Simulation summary

At the DFT (PBEsol) level, the (100) surface of In2AlN2As (Imm2) (5.5 Å film) shows a CBM depth below vacuum of 4.63 eV.

According to hybrid DFT (HSE06), the (110) surface of ordered NaBr0.2I0.8 (I4/mmm, tetragonal) (12.7 Å film) has an ionization energy of 6.70 eV.